Simulation summary

Crystal; Space group; experiment; Functional; Result
tetragonal BaLaO; P4/nmm, tetragonal; -; r2SCAN+rVV10; "mass density 4.21 g/cm3; decomposition energy ΔEd (compound minus competing phases) 52 meV atom⁻¹; cohesive energy per atom 5.14 eV/atom; Fermi-level density of states 0.62 per eV per atom"
monoclinic SrV3O8; C2/c, monoclinic; -; r2SCAN+U; "mass density 3.64 g/cm3; decomposition energy ΔEd (compound minus competing phases) 1 meV atom⁻¹"
tetragonal BaMg2Pb2; P4/nmm, tetragonal; density = 6.5 g/cm³ (CaBe2Ge2 type, measured density); r²SCAN; "mass density 6.52 g/cm3; decomposition energy ΔEd (compound minus competing phases) -36 meV atom⁻¹; cohesive energy per atom 2.73 eV/atom; Fermi-level density of states 0.24 per eV per atom"
tetragonal CuZn2AlSe4; I-42m, tetragonal; -; r2SCAN+rVV10; "mass density 5.09 g/cm3; decomposition energy ΔEd (compound minus competing phases) 0 meV atom⁻¹; cohesive energy per atom 3.54 eV/atom"
tetragonal YNi4Zn8; I4/mmm, tetragonal; -; r²SCAN; "mass density 7.89 g/cm3; cohesive energy per atom 2.96 eV/atom; Fermi-level density of states 0.503 per eV per atom"
hexagonal W2N; P63/mmc, hexagonal; W2N (cubic, Fm-3m): density = 17.7 g/cm³; rev-vdW-DF2; "mass density 17.38 g/cm3; decomposition energy ΔEd (compound minus competing phases) 41 meV atom⁻¹; Fermi-level density of states 0.62 per eV per atom"
NiV2O6; P-1; -; r2SCAN+U+rVV10; "mass density 4.42 g/cm3; decomposition energy ΔEd (compound minus competing phases) -9 meV atom⁻¹"
monoclinic Mg6Cd3Tl; P21/m, monoclinic; -; r²SCAN; "mass density 5.27 g/cm3; decomposition energy ΔEd (compound minus competing phases) 18 meV atom⁻¹; cohesive energy per atom 1.63 eV/atom; Fermi-level density of states 0.31 per eV per atom"
orthorhombic CdGaAsS; Pca21, orthorhombic; -; r²SCAN; "mass density 5.02 g/cm3; decomposition energy ΔEd (compound minus competing phases) 20 meV atom⁻¹; cohesive energy per atom 3.04 eV/atom"
cubic SrGeO3; Pm-3m, cubic; SrGeO3 (triclinic, P-1): density = 4.47 g/cm³ (direct density measurement); r²SCAN; "mass density 6.29 g/cm3; decomposition energy ΔEd (compound minus competing phases) 84 meV atom⁻¹; cohesive energy per atom 5.28 eV/atom"
triclinic Cu7V6O19; P-1, triclinic; -; r2SCAN+U; "mass density 5.11 g/cm3; decomposition energy ΔEd (compound minus competing phases) 0 meV atom⁻¹"
orthorhombic Ta3O2; Aem2, orthorhombic; -; r2SCAN+rVV10; "mass density 13.54 g/cm3; decomposition energy ΔEd (compound minus competing phases) 94 meV atom⁻¹; cohesive energy per atom 7.84 eV/atom; Fermi-level density of states 0.05 per eV per atom"
monoclinic ordered CuGaTe1.5Se0.5; C2, monoclinic; -; r2SCAN+rVV10; "mass density 5.93 g/cm3; decomposition energy ΔEd (compound minus competing phases) 12 meV atom⁻¹; cohesive energy per atom 3.44 eV/atom"
orthorhombic SrMgIn2; Cmcm, orthorhombic; -; r2SCAN+rVV10; "mass density 5.16 g/cm3; decomposition energy ΔEd (compound minus competing phases) 87 meV atom⁻¹; cohesive energy per atom 2.65 eV/atom; Fermi-level density of states 0.43 per eV per atom"
Pd5CuIn2; P4/mmm; -; revTPSS; "mass density 11.25 g/cm3; Fermi-level density of states 0.31 per eV per atom"
monoclinic Al2Te2Se; Cc, monoclinic; -; r2SCAN+rVV10; "mass density 4.31 g/cm3; decomposition energy ΔEd (compound minus competing phases) 20 meV atom⁻¹; cohesive energy per atom 3.70 eV/atom"
Zr2P; P-62m; -; r²SCAN; "mass density 6.34 g/cm3; decomposition energy ΔEd (compound minus competing phases) 52 meV atom⁻¹; cohesive energy per atom 6.07 eV/atom; Fermi-level density of states 0.61 per eV per atom"
XA-type Co2FeAl; -; -; r²SCAN; "mass density 7.19 g/cm3; decomposition energy ΔEd (compound minus competing phases) 222 meV atom⁻¹; cohesive energy per atom 4.60 eV/atom; Fermi-level density of states 0.68 per eV per atom"
orthorhombic Cs2Bi2ZnS5; Pnma, orthorhombic; -; r2SCAN+rVV10; "mass density 5.14 g/cm3; decomposition energy ΔEd (compound minus competing phases) -13 meV atom⁻¹; cohesive energy per atom 3.33 eV/atom"
tetragonal BiZr2O2; I4/mmm, tetragonal; -; r²SCAN; "mass density 8.64 g/cm3; decomposition energy ΔEd (compound minus competing phases) 66 meV atom⁻¹; Fermi-level density of states 0.30 per eV per atom"
monoclinic BaBS3; P21/c, monoclinic; -; r²SCAN; "mass density 2.98 g/cm3; decomposition energy ΔEd (compound minus competing phases) 36 meV atom⁻¹; cohesive energy per atom 4.71 eV/atom"
monoclinic Y2ZnSi; P21/m, monoclinic; -; r²SCAN; "mass density 4.92 g/cm3; decomposition energy ΔEd (compound minus competing phases) 15 meV atom⁻¹; cohesive energy per atom 4.26 eV/atom; Fermi-level density of states 0.62 per eV per atom"
rhombohedral Cu3Sc3Te8; R-3m, rhombohedral; -; r²SCAN; "mass density 5.76 g/cm3; decomposition energy ΔEd (compound minus competing phases) 90 meV atom⁻¹; cohesive energy per atom 3.72 eV/atom; Fermi-level density of states 0.50 per eV per atom"
monoclinic Sc2Hf3N4; C2/m, monoclinic; -; r²SCAN; "mass density 9.80 g/cm3; decomposition energy ΔEd (compound minus competing phases) 71 meV atom⁻¹; cohesive energy per atom 6.97 eV/atom; Fermi-level density of states 0.31 per eV per atom"
Sr3ZnTa2O9; P-3m1; -; r²SCAN; "mass density 7.13 g/cm3; decomposition energy ΔEd (compound minus competing phases) -12 meV atom⁻¹; cohesive energy per atom 6.29 eV/atom"
monoclinic Sr2Ir2Sn; C2/c, monoclinic; -; r2SCAN+rVV10; "mass density 9.23 g/cm3; decomposition energy ΔEd (compound minus competing phases) -21 meV atom⁻¹; cohesive energy per atom 5.04 eV/atom; Fermi-level density of states 0.19 per eV per atom"
monoclinic Hf2Sb3Te; P21/m, monoclinic; -; r2SCAN+rVV10; "mass density 9.67 g/cm3; decomposition energy ΔEd (compound minus competing phases) 128 meV atom⁻¹; cohesive energy per atom 4.54 eV/atom; Fermi-level density of states 0.34 per eV per atom"
orthorhombic Tb2Al3Ge4; Cmce, orthorhombic; -; GGA-PBEsol; "mass density 6.74 g/cm3; decomposition energy ΔEd (compound minus competing phases) 3 meV atom⁻¹; Fermi-level density of states 0.26 per eV per atom"
orthorhombic Sc2HfN2; Immm, orthorhombic; -; r²SCAN; "mass density 7.06 g/cm3; decomposition energy ΔEd (compound minus competing phases) 93 meV atom⁻¹; cohesive energy per atom 6.47 eV/atom; Fermi-level density of states 0.49 per eV per atom"
CsNi4Sb2; R-3m; -; r²SCAN; "mass density 7.04 g/cm3; decomposition energy ΔEd (compound minus competing phases) 19 meV atom⁻¹; cohesive energy per atom 3.71 eV/atom; Fermi-level density of states 0.73 per eV per atom"
beta-Ga2O3; C2/m; density = 5.88 g/cm³ (β, X-ray density), cohesive energy = 4.94 eV per atom (heats of formation); r²SCAN; "mass density 5.93 g/cm3; decomposition energy ΔEd (compound minus competing phases) -335 meV atom⁻¹; cohesive energy per atom 4.93 eV/atom"
hexagonal GdCdSn; P-62m, hexagonal; -; r²SCAN; "mass density 8.32 g/cm3; decomposition energy ΔEd (compound minus competing phases) 37 meV atom⁻¹; cohesive energy per atom 3.32 eV/atom; Fermi-level density of states 0.32 per eV per atom"